Within r2SCAN+rVV10, a shorted capacitor of polar (Pca21) Hf0.5Zr0.5O2 (001) between W(110) electrodes (8 cation planes thick, ordered alloy, bcc W strained to fit the film, single domain, polarization counted from cubic fluorite, with Ge in place of all the outermost cations at its top interface, polarized toward the top interface, planes counted from the interface that the polarization points away from) (remark: not checked against measurements; an interface reacted) is found to have a cation ⟨q_Bader⟩ in cation layer 7 of 2.67 e and a cation ⟨q_Bader⟩ in cation layer 8 of 1.48 e.
Within PBEsol, an ordered alloy with Li substituting for 1 of 16 W atoms in W (Im-3m) (neutral W15Li cell of symmetry Pm-3m, in tension along [100], other stresses relaxed) is found to have a true stress in tension at 1% strain of 3.69 GPa, a true stress in tension at 2.5% strain of 8.70 GPa, a true stress in tension at 5% strain of 15.8 GPa, a true stress in tension at 7.5% strain of 21.1 GPa, a true stress in tension at 10% strain of 24.4 GPa and a true stress in tension at 12.5% strain of 26.1 GPa.
The Hf(Y)–H(i) pair in cubic Y2O3 (Ia-3) (in its lowest form at each charge) was studied in DD-r2SCAN (remark: the pair may not be bound; not checked against measurements), where its lowest principal value of the elastic dipole tensor for q = +2, EF = E_VBM (positive = expansive) equals -6.2 eV, its middle eigenvalue of the elastic dipole tensor, charge state +2, EF at the valence band maximum (positive for lattice expansion) equals -2.5 eV and its highest principal component of the elastic dipole tensor, P_max (charge state +2, Fermi level at the valence band maximum, positive for expansion of the host) equals -1.6 eV.
Within r²SCAN, an Mo atom inserted into amorphous TeO2 (charge 0, mean over cells' lowest sites) (remark: not checked against measurements; a learned potential made the glass) is found to have an E_sol (ref. bulk Mo) of -1.87 eV and a formation energy with μ_Mo set to the energy of an isolated Mo atom of -7.48 eV.
Within PBEsol on rescaled r2SCAN geometries, cleavage on the (100) plane of BeSe (F-43m) (cut between atomic planes 1.29 Å apart, with Se outermost on one side and Be on the other) (remark: not checked against measurements; may depend on the slab's thickness) is found to have a relaxed work of separation W_sep in the 1×1 surface cell (both surfaces combined) of 5.01 J/m2 and a rigid decohesion energy (sum over both surfaces, no relaxation) of 5.08 J/m2.
Within optB88-vdW//rev-vdW-DF2, the reaction NiCp2* → Ni(Cp)* + (Cp)* on Ni/Si-terminated NiSi(111) precovered with 2.6 H per nm² (1.54 nm² cell) (remark: the same calculation in rev-vdW-DF2 missed its lab check on clean surfaces' barriers; any barrier to entering the layer is left out; DFT didn't follow the whole path) is found to have a saddle-point energy with respect to the gaseous reactant of -0.07 eV.
Within r2SCAN+rVV10, a free-standing α-Al2O3(0001) slab (corundum, R-3c) with 7 cation layers (indexed on a 4.8 × 4.8 × 13.0 Å cell, 2×2 cell, bare, doped with 1 Ga for Al per 78 Å² cell, dopants in the middle layers) (remark: not checked against measurements) is found to have a solution energy (taking up β-Ga2O3 and giving off corundum) of 0.142 eV per Ga and a magnitude of the doping-induced change in the vacuum-level step of 0.09 eV.
Within r2SCAN ΔSCF on HSE06 geometries, an O atom (bonded to 1 Ga at 1.82 Å, 1 Zn at 1.87 Å and 1 In at 2.11 Å; 3.9 Å from the defect's centre; 4.3 Å into the amorphous InGaZn4O7 from the interface) at C on O's site with added H (charge -1; 1.6 Å into the amorphous InGaZn4O7 from the interface) in a stack of amorphous Al2O3/amorphous InGaZn4O7 heterostructure (remark: atoms' shifts narrowly missed their lab check; one small model of the interface) is found to have an EB − ⟨EB⟩ for O 1s (average taken inside the amorphous InGaZn4O7 without the defect) of -0.46 eV.
cleavage of Si-O in Si(OH)3-OC(O)CH3 (cluster model for deposited SiO2) by H3PO4, in water (3 further explicit waters, etchant at 1 mol/L, associative path) was studied in ωB97M-V/SMD//B3LYP-D4 (remark: this method missed its lab check), where its ΔG‡(25 °C, largest rise from reactants or any earlier minimum) equals 36.6 kJ/mol, its log10 of the per-bond transition state theory rate in s⁻¹ at 25 °C in 1 M etchant equals 6.4 and its log_10 of the second-order transition-state theory rate constant per bond in M⁻¹ s⁻¹ (25 °C, dilute limit) equals 6.4.
interstitial H atom in the vicinity of the a-Al2O3/a-SiO2 interface (4.3 Å into the amorphous SiO2 from interface 2, bonded to 1 O at charge +1, bonded to 1 Si at charge -1) was studied in HISS (remark: one site in one model; a metastable level in HSE06; its rebonding leaves an atom further out short of a bond; the H stays a proton, with its electrons on the stack's own atoms; its depth differs with its charge; the same calculation in HSE06 missed its lab check), where its thermodynamic charge-state transition energy (+1/0) measured from the valence band top of amorphous Al2O3 equals 5.43 eV.
The reaction Ba* + 2 F* + CO(g) → Ba vacancy + BaF2(CO)(g) at a top Ba atom (originally bonded to 7 F) on BaF2(111) (1.48 nm² cell) was studied in rev-vdW-DF2//r2SCAN+rVV10 (remark: not checked against measurements), where its overall reaction energy per removed atom equals 5.26 eV.
Within r2SCAN-D4//rev-vdW-DF2, solid Fe(C17H31Si)2 (C17H31Si has SMILES CC(C)[Si]([C-]1C=CC(C)(C)C=C1)(C(C)C)C(C)C) (molecular crystal, space group P-1, 2 formula units per primitive cell) (remark: the same calculation in rev-vdW-DF2 missed its lab check on differences between like compounds) is found to have a static sublimation energy without vibrational contributions of 145.9 kJ/mol, a heat of sublimation at 298 K (approximated as static energy − 2RT) of 141.0 kJ/mol and a static sublimation energy (D4 dispersion term only) of 111.1 kJ/mol.
Within DD-PBE0 on HSE06 geometries, Ca on Hf's site next to interstitial Cu in monoclinic HfO2 (P21/c) (charge 0, spin 1/2, about C1 symmetry, nucleus: Cu with 4 O at 1.90 to 1.94 Å, 1 Ca at 2.52 Å and 1 Hf at 2.58 Å, part of the defect and with the most spin) (remark: transition-metal guests' couplings missed their lab check; the orbital term is left out, and may be large) is found to have a ⁶³Cu anisotropic hyperfine constant b (A∥ = a + 2b) of -256 MHz.
Within r²SCAN, a near-interface V_N–F defect in the SiO2/GaN(1-100) stack (0.5 Å into the GaN from interface 1) (remark: one site in one model; a metastable level in HSE06; the same calculation in HSE06 missed its lab check) is found to have an ε(+2/+1) − E_VBM, GaN of 1.27 eV and an ε(+1/0) − E_VBM, GaN of 1.07 eV.
Within PBE0-D3(BJ)/SMD//B3LYP-D4, the aqueous cleavage of the Si-O bond of Si(OH)2F-OSi(OH)3 (a cluster model of SiO2) by H3PO4 with H3O⁺ (3 further explicit waters, etchant at 1 mol/L, its parts already together, associative path) (remark: this method missed its lab check; the change with temperature is unreliable) is found to have a log10 of the pseudo-first-order Eyring rate constant per bond in s⁻¹ at 80 °C and 1 mol/L preassociated etchant of 2.1 and a log10 of the pseudo-first-order Eyring rate constant per bond in s⁻¹ at 160 °C and 1 mol/L preassociated etchant of 1.7.
Within HSE06-D3//r2SCAN+rVV10, clean GaAs(110) with adsorbed SiHCl3 (coverage 0.74 per nm², reacted: split into SiHCl2 (on As) and Cl (on Ga), 1 Si-Cl bond opened) (remark: the same calculation in r2SCAN+rVV10 missed its lab check; other products may be lower) is found to have a reactive adsorption energy E_ads vs. gas-phase adsorbate (more negative = stronger binding) of -1.44 eV.